Cmc21 Sr2Nb2O7(010) on I-42d CuGaSe2(101), fit 2 was studied in r2SCAN+rVV10, where its interfacial work of separation equals 0.338 J m-2, its closest atomic contact across the interface equals 1.96 Å and its interfacial dipole shift equals -0.397 eV. Within r2SCAN+rVV10 with HSE06 band edges, a film of K3P (10-10) [P63/mmc] on BaTiO3 (11-20) [R3m] is found to have a valence band offset ΔEv (positive if lower in BaTiO3) of 3.08 eV and a conduction band offset ΔEc (positive if lower in BaTiO3) of 0.289 eV. Within HSE06 with r2SCAN's spin-orbit shift, 1L-MoSi2N4/1L-HfSeS is found to have a calculated bandgap of HfSeS of 1.41 eV and a calculated bandgap of MoSi2N4 of 2.40 eV. AgAlTe2 (110) [I-42d] covered by ZrH2 (101) [I4/mmm], coincidence cell 2 was studied in r2SCAN+rVV10, where its closest atomic contact across the interface equals 1.98 Å and its interfacial dipole shift equals -0.412 eV. I4/m Nb5Te4(100) on P21/m PbTi3O7(001), fit 2 was studied in r2SCAN+rVV10 (remark: this method failed a lab check: work of separation), where its interfacial work of separation equals 0.407 J m-2. Within r2SCAN+rVV10 with HSE06 band edges, a film of TeO3 (01-12) [R-3c] on HfO2 (110) [Fm-3m], coincidence cell 2 is found to have a valence band offset ΔEv (positive if lower in HfO2) of -2.03 eV and a conduction band offset ΔEc (positive if lower in HfO2) of -4.32 eV. Within r2SCAN meta-GGA, TiTc (space group Pm-3m) is found to have an E_f of -0.5 eV/atom. The (1 1 3) facet of HfCuSi2 (space group P4/nmm) was studied in r2SCAN meta-GGA, where its surface energy per unit area equals 1.7 J m-2.